DFT results

Q: What does DFT-LDA give for a bilayer of BiTeI (Te-Bi-I from the bottom) sliding from AbC AcB to AbC BaC stacking (sites lettered from the bottom, anions in capitals) (remark: not checked against measurements)?
A: The peak sliding shear stress from the AbC BaC stacking configuration is 362 MPa.

Q: What does DFT-LDA give for a bilayer of GaSe-type Ga2SSe (Se-Ga-Ga-S from the bottom) on PtSe2 sliding from AbC AbbA to AbC BccB stacking (sites lettered from the bottom, anions in capitals, strained to a common lattice) (remark: not checked against measurements)?
A: The peak interlayer shear stress (out of AbC AbbA stacking) is 432 MPa.